First-principles data

formula; space group; method; RPA atomization energy per atom [eV per atom]
InCr₄S₈; No. 216; the RPA on formation and cohesion (on r2SCAN's orbitals); 3.84